Simulation summary

CH$_3$C(O)$_2$CHC(CH$_3$)O* → CH$_3$C(O)$_2$CHC(CH$_2$)O* + H* on Rh(100)
functional: harmonic transition-state theory on r²SCAN+rVV10//rev-vdW-DF2
remark: the same calculation in rev-vdW-DF2 missed its lab check on barriers
log10 of the forward rate constant in s⁻¹ (200 °C): 11.9
log10 of the forward rate constant in s⁻¹ (300 °C): 12.0
log10 of the forward rate constant in s⁻¹ (400 °C): 12.0
log10 of the backward rate constant in s⁻¹ (300 °C, per site at unit coverages): 6.1

conversion of adsorbed Ir(acac)(CO)$_2$ into Ir(CH$_3$C(O)CC(CH$_3$)O)(CO)$_2$* and H* on Ir(111) pre-covered with 7.4 O atoms nm⁻², 1.61 nm² cell, acac: acetylacetonate
functional: harmonic transition-state theory on optB88-vdW//rev-vdW-DF2
remark: the same calculation in rev-vdW-DF2 missed its lab check on clean surfaces' barriers; the barrier may be far too high, as the path may not begin at the reactant's lowest pose; may be too fast, as any rise to the separated fragments isn't counted
log10 of the forward rate constant in s⁻¹ (200 °C): -5.5
log10 of the forward rate constant in s⁻¹ (300 °C): -2.4
log10 of the forward rate constant in s⁻¹ (400 °C): -0.2